amorphous InGaZnO4, O atom (bonded to 1 In, 1 Ga and 2 Zn at 1.84 to 2.29 Å), defect-free, quenched sample 7 by r2SCAN (remark: such values missed their lab check; a learned potential made the glass) => ¹⁷O QCC (C_Q) -2.61 MHz, quadrupolar asymmetry 0.73